DFT (LDA) gives TaNbN2 in P-6m2 (+4.5% uniaxial strain along [11-20]) a unit-cell edge length c of 5.667 Å, a density ρ of 11.65 g/cm3, a mean nearest-neighbor separation of 2.191 Å, a minimum distance from Nb to its nearest neighbors of 2.199 Å, a longest Nb–X distance (X = first-shell neighbor) of 2.240 Å and a strain averaged over the two transverse directions of -0.996 %.

DFT-PBEsol gives O₂Si in Ima2 a unit-cell edge length c of 5.140 Å, a density ρ of 1.827 g/cm3, a mean nearest-neighbor separation of 1.616 Å, a minimum distance from Si to its nearest neighbors of 1.609 Å and a longest Si–X distance (X = first-shell neighbor) of 1.624 Å. As measured, O2Si (hexagonal quartz-like) has a density of 2.65 g/cm³.

DFT-PBE gives NiAs-type CrSb in P63/mmc (+1% uniaxial strain along [11-20]) a unit-cell edge length c of 5.868 Å, a density ρ of 6.979 g/cm3, a mean nearest-neighbor separation of 2.749 Å, a minimum distance from Cr to its nearest neighbors of 2.749 Å, a longest Cr–X distance (X = first-shell neighbor) of 2.934 Å and a strain averaged over the two transverse directions of -0.311 %. Experimentally, unstrained CrSb (NiAs type, P63/mmc) has a = 4.11, c = 5.46 Å. Experimentally, unstrained CrSb (hexagonal, P63/mmc) has a density of 7.08 g/cm³.

DFT-PBE predicts that ordered Cd₀.₅Zn₀.₅O in P4̄m2 (+1% (100) biaxial strain) has a unit-cell edge length c of 5.018 Å, a density ρ of 5.924 g/cm3, a mean nearest-neighbor separation of 2.075 Å, a minimum distance from Cd to its nearest neighbors of 2.228 Å, a longest Cd–X distance (X = first-shell neighbor) of 2.229 Å and an ε⊥ (normal to the (100) plane) of -1.022 %.

DFT-PBEsol gives tetragonal BaO₃Ti in P4mm (-1.5% (100) biaxial strain) a unit-cell edge length c of 4.000 Å, a density ρ of 6.194 g/cm3, a mean nearest-neighbor separation of 2.087 Å, a minimum distance from Ti to its nearest neighbors of 1.857 Å, a longest Ti–X distance (X = first-shell neighbor) of 2.142 Å and an ε⊥ (normal to the (100) plane) of 1.054 %. In the lab, unstrained BaO3Ti (tetragonal, P4mm) shows a = 3.994, c = 4.022 Å (polycrystal, X-ray diffraction) and a density of 6.01 g/cm³ (single crystal).

DFT-PBEsol predicts that CuS in P4₂/mmc (uniaxially strained by -1.6% along [100]) has a unit-cell edge length c of 5.963 Å, a density ρ of 4.613 g/cm3, a mean nearest-neighbor separation of 2.257 Å, a minimum distance from S to its nearest neighbors of 2.254 Å and a longest S–X distance (X = first-shell neighbor) of 2.267 Å. When unstrained CuS (P63/mmc) is measured, the density is 4.6 g/cm³ (288 to 298 K).

DFT-PBE predicts that Co₇Mn in P4/mmm (-2% (110) biaxial strain) has a unit-cell edge length c of 2.734 Å, a density ρ of 8.827 g/cm3, a mean nearest-neighbor separation of 2.398 Å, a minimum distance from Co to its nearest neighbors of 2.393 Å, a longest Co–X distance (X = first-shell neighbor) of 2.462 Å and an ε⊥ (normal to the (110) plane) of 1.366 %.

PBE+D3(BJ) gives S₂W in P6₃/mmc (uniaxially strained by -1% along [112̄0]) a unit-cell edge length c of 12.16 Å, a density ρ of 7.926 g/cm3, a mean nearest-neighbor separation of 2.402 Å, a minimum distance from W to its nearest neighbors of 2.402 Å, a longest W–X distance (X = first-shell neighbor) of 2.410 Å and a strain averaged over the two transverse directions of 0.165 %. As measured, unstrained S2W (P63/mmc) has a = 3.158, c = 12.34 Å (single crystal, X-ray diffraction). As measured, unstrained S2W (tungstenite, hexagonal, P63/mmc) has a density of 7.733 g/cm³ (299 K, X-ray cell volume).

DFT-PBEsol gives ordered Mg₀.₅Zn₀.₅O in R3̄m (uniaxially strained by +0.5% along [112̄0]) a unit-cell edge length c of 29.32 Å, a density ρ of 5.279 g/cm3, a mean nearest-neighbor separation of 2.110 Å, a minimum distance from Zn to its nearest neighbors of 2.128 Å, a longest Zn–X distance (X = first-shell neighbor) of 2.146 Å and a strain averaged over the two transverse directions of -0.131 %.

DFT-PBE predicts that lithium niobate-type GeO₃Zn (+2% (101̄0) biaxial strain) has a unit-cell edge length c of 13.54 Å, a density ρ of 6.056 g/cm3, a mean nearest-neighbor separation of 1.929 Å, a minimum distance from O to its nearest neighbors of 1.902 Å and an ε⊥ (normal to the (101̄0) plane) of -1.331 %.

DFT-r2SCAN predicts that Ge₂Li₃ in P4/mbm (remark: doubtful) has a unit-cell edge length c of 3.167 Å.

DFT-PBEsol gives Au2ZnSnO4 in P-3m1 (remark: doubtful) a unit-cell edge length c of 12.51 Å and an average nearest-neighbor distance at the 2-coordinate Au site of 2.095 Å.

DFT-PBEsol predicts that BaPd2PAs in P4/mmm (+2% biaxial strain in the (001) plane) (remark: doubtful) has a unit-cell edge length c of 11.19 Å.

DFT-PBEsol predicts that Co₄MnNi₃ in P4̄m2 (-3% (100) biaxial strain) has a unit-cell edge length c of 6.697 Å, a density ρ of 9.404 g/cm3, a mean nearest-neighbor separation of 2.365 Å, a minimum distance from Mn to its nearest neighbors of 2.404 Å, a longest Mn–X distance (X = first-shell neighbor) of 2.515 Å and an ε⊥ (normal to the (100) plane) of 3.245 %.

rev-vdW-DF2 gives Cl₂Pb in Cmce (remark: doubtful) a unit-cell edge length c of 11.67 Å.

DFT-PBEsol predicts that chalcopyrite AgGaSe₂ (uniaxially strained by -0.8% along [100]) has a unit-cell edge length c of 11.19 Å, a density ρ of 5.703 g/cm3, a mean nearest-neighbor separation of 2.476 Å, a minimum distance from Ga to its nearest neighbors of 2.435 Å, a longest Ga–X distance (X = first-shell neighbor) of 2.437 Å and a strain averaged over the two transverse directions of 0.329 %. In the lab, unstrained AgGaSe2 (chalcopyrite, I-42d) shows a = 5.985, c = 10.9 Å (298 K). In the lab, unstrained AgGaSe2 (tetragonal, I-42d) shows a density of 5.741 g/cm³ (single crystal).